DFT results

Sc2In3N5 (space group Imm2) by r²SCAN => static dielectric constant 12.0
ScBr2I (space group Cmcm, no. 63) by PBEsol => static dielectric constant 8.7